Crystal & System & Functional & Remark & Result \\
\hline
Ge dangling bond backed by Si_2Ge, with added F, in the interface region of SiO2 on a strain-relaxed Si0.75Ge0.25(001) substrate & Si0.75Ge0.25 side of interface 1, d = 0.9 Å & HISS & one site in one model; the site was built around H, so may be tight; a lower structure may be missing; not checked against measurements & binding energy of F relative to a free F atom (positive if bound), charge state 0 before and after binding 4.93 eV; binding energy of F in the p-type limit (E_F at the Si0.75Ge0.25 VBM, free-atom reference, positive if bound) 4.93 eV; F removal energy referenced to the free atom at E_F = (E_c + E_v)/2 of Si0.75Ge0.25 (positive if bound) 4.93 eV; energy released on binding a free F atom with the Fermi level at the bottom of the Si0.75Ge0.25 conduction band 4.45 eV \\
O vacancy with added F near the amorphous La2O3/amorphous SiO2 interface & 2.4 Å from interface 1 on the amorphous La2O3 side & HSE06 & one site in one model; includes a wider rearrangement of the stack; not checked against measurements & binding energy of F relative to a free F atom (positive if bound), charge state -1 before and after binding 6.66 eV \\
Ge_db + F (site back-bonded to three Ge) near the interface of a SiO2 film on a Ge(001) substrate & z = 1.0 Å into Ge, with z = 0 at interface 2 & r2SCAN & one site in one model; the site was built around H, so may be tight; a lower structure may be missing; not checked against measurements & binding energy of F relative to a free F atom (positive if bound), charge state 0 before and after binding 4.51 eV; E_bind (isolated F atom reference, E_F = E_VBM(Ge), > 0 if bound) 4.25 eV; F detachment energy to a free atom (electron chemical potential at Ge midgap, positive if bound) 4.12 eV; dissociation energy to release a free F atom with the Fermi level at the CBM of Ge (positive if bound) 3.99 eV \\
O vacancy with added F near the amorphous ZrO2/amorphous SiO2 interface & 0.3 Å from interface 1 on the amorphous ZrO2 side & HSE06 & one site in one model; a lower structure may be missing; not checked against measurements & detachment energy of fluorine as a free atom when the Fermi level lies at the valence band edge of amorphous ZrO2 2.77 eV; energy required to remove the F atom to a free atom, with the Fermi level at midgap of amorphous ZrO2 5.30 eV \\